Calculations on HfTa2Si2 (P4/mbm) with r2SCAN yield a length of lattice vector a of 6.823 Å, a lattice constant c of 3.483 Å, a ρ of 12.22 g/cm^3, an average distance from each atom to its closest neighbor of 2.558 Å and an average distance from Si to its 9 nearest neighbors of 2.645 Å. Calculations on NiRu3Co4Si3Ge (Pm) with r2SCAN (remark: doubtful: the cell and its end members may not have kept one structure) yield a ΔH_mix relative to Ru4Co4Si3Ge (Pm) and Ni4Co4Si3Ge (Pm) of 27.24 meV/atom. With optB88-vdW, we obtain for Zr3Ge2 (P4/mbm) a near-Fermi-level density of states (DOS, window half-width ≈ 0.4 eV) of 0.727 states/eV per atom. With LDA, we obtain for the (110) face of Ba2V2O7 (barium divanadate) (C2/m) (18.5 Å thin film) a VBM depth below vacuum of 5.9 eV. Calculations on a neutral Pt vacancy in Pt3Pd3Zn (P63/m) (28-atom cell, from the pure elements) with HSE06 (remark: doubtful: it includes the strain energy of another functional's geometry) yield a formation energy of 1.0 eV. Calculations on MgHfZrPd(110) surface (P4mm) (13.8 Å thin film) with r²SCAN+SOC yield a near-Fermi-level density of states (DOS, window half-width ≈ 0.2 eV) of 0.756 states/eV per atom. With r²SCAN+D3(BJ)+SOC, we obtain for tungsten-site antimony (Sb_W) (site 2 of 3) in TaW3N4 (Pmm2) (1 of 12 replaced) (remark: doubtful: it includes the strain energy of another functional's geometry) a substitutional energy of 3.4 eV. Calculations on Ga substituting for Sn (next to 4 Ag, 2 Cu and 8 Ni) in Ni8AgCu3Sn4 (P4/mmm) (1 in 8) with r2SCAN yield a near-Fermi-level density of states (DOS, window half-width ≈ 0.4 eV) of 0.550 states/eV per atom. With HSE12, we obtain for WMo2Co2 (I4mm) a near-Fermi-level density of states (DOS, window half-width ≈ 0.2 eV) of 0.386 states/eV per atom, a spin polarization near the Fermi level of -9.73 % and a largest single-site spin moment (m_max) of 1.811 Bohr magnetons. With MS-B86bl, we obtain for tin-site ruthenium (Ru_Sn) in cassiterite (tin(IV) oxide) (1 of 8 replaced) a total magnetization of the cell of 2 Bohr magnetons and a largest single-site spin moment (m_max) of 1.486 Bohr magnetons. Calculations on a (0001) slab of MgAg3Zn3 (approximately 9 Å thick, indexed in the ordered unit cell, with Hg on the outermost Ag sites) with vdW-DF yield an electron work function of 3.2 eV. Calculations on a neutral boron vacancy defect (Vac_B) (site 3 of 4) in GaB4P5 (R3m) (supercell of 40 atoms) with r2SCAN yield a near-Fermi-level density of states (DOS, window half-width ≈ 0.4 eV) of 0.145 states/eV per atom. Calculations on gallium on a lattice site (Ga_Al) in hcp aluminium (P63/mmc) (1 of 48 replaced) with HSE06 yield a substitutional energy of 0.1 eV. With r2SCAN, we obtain for iron-site tin (Sn_Fe) in Ba2FeTaO6 (barium iron tantalate) (Fm-3m) (1 of 4 replaced) (remark: not the ground state; doubtful: the run may have ended in a false, metastable or unconverged electronic or spin state) a substitutional energy of -0.2 eV. Calculations on a neutral native sulfur interstitial (S_i) in CdZn5S5Se (Cm) (36-atom supercell, elemental reference states) with r²SCAN+D4 yield a formation energy of 1.7 eV. With r2SCAN, we obtain for a neutral Ta-on-Al antisite (site 1 of 2) in Al2TaNbO8 (C2) (24-atom cell, from the pure elements) (remark: doubtful: the run may have ended in a false, metastable or unconverged electronic or spin state) a formation energy of 2.9 eV. Calculations on an isolated sheet of InSnCrF6 (P3) (thickness 1 layer) with vdW-DF (remark: doubtful) yield a VBM depth below vacuum of 7.6 eV. Calculations on SrIrSi(001) surface (P213) (9.7 Å thin film) with LDA yield a computed Eg of 0.0 eV. With PBEsol+D3(BJ), we obtain for the (010) face of RbHS (rubidium bisulfide) (P21/m) (10.1 Å thin film) an electron affinity (EA) of 1.5 eV. Calculations on a (10-10) slab of Hf6CuTe2 (approximately 13 Å thick, indexed in the ordered unit cell, with Zr on the outermost Hf sites) with PBEsol (remark: doubtful) yield a total magnetic moment per atom of 0.1 μB per atom. Calculations on CsZnAs(010) surface (C2/m) (4.2 Å thin film) with TM yield a computed minimum vertical band gap of 0.331 eV. Calculations on a neutral scandium vacancy defect (Vac_Sc) (next to 3 Ag, 1 Cu, 4 Pt and 6 Sc) in Sc4Pt2AgCu (R-3m) (supercell of 32 atoms) with r2SCAN yield a near-Fermi-level density of states (DOS, window half-width ≈ 0.4 eV) of 0.652 states/eV per atom. Calculations on Mg6Cd2Zn4Te3S9 (Pm) with r2SCAN yield a harmonic mean of the directional hole effective masses of 0.462 m_0. With HLE17, we obtain for bismuth-site tungsten (W_Bi) in Mg2YBiO6 (R3) (1 of 4 replaced) a computed widest DOS gap near the Fermi level EF of 1.763 eV and a computed HOMO-LUMO gap of 0.000 eV. Calculations on neutral boron on the aluminum site (B_Al) in huntite-type NdAl3B4O12 (supercell of 40 atoms) with HSE06 (remark: doubtful) yield a computed widest DOS gap near the Fermi level EF of 4.867 eV and a computed HOMO-LUMO gap of 4.867 eV. When bulk CoGe2 (phase not stated) is measured, the band gap is 0 eV (metallic, no gap). Calculations on the (101) face of CoGe2 (cobalt digermanide) (I4/mcm) (9.4 Å thin film) with HSEsol yield a computed Eg of 0.0 eV. Calculations on Ag2GeSiS4 (Pmn21) with LDA (remark: doubtful: it includes the strain energy of another functional's geometry) yield a formation enthalpy of -0.4 eV atom⁻¹. Calculations on GeSiC(010) surface (Cm) (8.3 Å thin film) with optB88-vdW (remark: doubtful: the cell may not be fully relaxed) yield a near-Fermi-level density of states (DOS, window half-width ≈ 0.2 eV) of 0.330 states/eV per atom. As measured, SnSe2 (P-3m1) has an electron affinity of 5.18 eV (n-type). With LDA, we obtain for an isolated sheet of SnSe2 (stannic selenide) (R-3m) (3-layer stack) an electron affinity (EA) of 5.7 eV. With PBEsol, we obtain for oxygen-site selenium (Se_O) (site 1 of 3) in Mg3V2O8 (magnesium orthovanadate) (Cmce) (1 of 16 replaced) a substitutional energy of 5.2 eV. With MGGAC, we obtain for the (001) surface of Pb2CdS3 (Immm) (18.2 Å film) an electron affinity (EA) of 3.7 eV. With r²SCAN+rVV10, we obtain for neutral cobalt on the nickel site (Co_Ni) in Co2PtNi (P4/mmm) (supercell of 32 atoms) a near-Fermi-level density of states (DOS, window half-width ≈ 0.4 eV) of 0.817 states/eV per atom, a spin polarization near the Fermi level of -66.35 %, a total magnetization of the cell of 41.99 Bohr magnetons and a largest single-site spin moment (m_max) of 2.085 Bohr magnetons.